DFT results

Task: estimate the HSE result for CsZn3I7 (P3m1).
Answer: calculated VBM–CBM gap 2.77 eV

Q: What does r²SCAN give for Ba24LaO25 (I4/m)?
A: The volumetric mass density is 6.04 g cm⁻³, the energy relative to competing phases is -1 meV per atom, the cohesive energy per atom is 5.26 eV atom⁻¹ and the density of states at the Fermi energy is 0.11 per eV per atom.

Q: What does r²SCAN give for the (10-1) surface of Al3RhO6 (Pc) (remark: may be polar)?
A: The surface energy per unit area is 1.80 J/m².

Task: estimate the HSE result for Zn2BeS3 (Cmc21).
Answer: formation energy per atom -1.03 eV atom⁻¹

Q: What does r²SCAN give for Ni15Au6Si (P3)?
A: The calculated VBM–CBM gap is 0.00 eV.

Q: What does r²SCAN give for Zn9In(CN2)10 (P1) (nonmagnetic calculation)?
A: The formation energy per atom is -0.11 eV atom⁻¹.

Task: estimate the r²SCAN+rVV10 result for LiSbTe2 (R-3m).
Answer: magnetic moment per atom 0.00 μB per atom

Q: What does r²SCAN, against HSE06's band edges give for an As dopant on a Se site in ordered BeSe0.75S0.25 (P-43m)?
A: The acceptor transition level relative to the valence band maximum is 1.39 eV, the deepest defect energy level (above the VBM or below the CBM, whichever is closer) is 1.39 eV, the acceptor-related photoluminescence band maximum ħω_max is 1.67 eV and the classical barrier for nonradiative carrier capture is 1.73 eV.

Q: What does r²SCAN+U+rVV10 give for NaNi2CoO6 (I41/amd)?
A: The magnetic moment per atom is 0.00 μB per atom.

Task: estimate the GGA-PBEsol result for Ta2W4Mo3 (P4/nmm).
Answer: G 136 GPa and E 353 GPa

Q: What does r²SCAN+rVV10 give for Sc2Mg2Ru (I4/mmm)?
A: The formation energy per atom is -0.33 eV atom⁻¹.

Q: What does r²SCAN give for the (010) surface of La5Th3Ge6 (P1)?
A: The surface energy per unit area is 1.07 J/m².